Ge₂BiSbTe₅ in Cm, #8 by PET-OMAD-S (machine-learned potential) (remark: doubtful: the cell and its end members may not have kept one structure) -> energy of mixing from Ge2Sb2Te5 and Ge2Bi2Te5 in the Cm structure 0.089 meV/atom